First-principles data

fourth transition state in the aqueous cleavage of the Si-Si bond of SiF3-SiH2PH2 (a cluster model of phosphorus-doped silicon) by HF2⁻, 3 further explicit waters, etchant at 1 mol/L, associative path; at this point: 2 H transfers; B3LYP-D4/C-PCM; length of the Si–Si bond to the leaving group 5.356 angstrom; absolute value of the imaginary frequency 652 1/cm
intermediate in the aqueous cleavage of the Si-Si bond of Si(SiH3)2F-SiH3 (a cluster model of silicon) by HF with H3O⁺, 3 further explicit waters, etchant at 1 mol/L, its parts already together, associative path; at this point: adduct; B3LYP-D4/C-PCM; length of the Si–Si bond to the leaving group 2.352 angstrom
the second transition state in the aqueous cleavage of the Si-Si bond of Si(OH)3-Si(SiH3)2GeH3 (a cluster model of SiGe) by HF, 3 further explicit waters, etchant at 1 mol/L, associative path; at this point: Si-Si breaks; B3LYP-D4/C-PCM; length of the Si–Si bond to the leaving group 3.104 angstrom; absolute value of the imaginary frequency 56 1/cm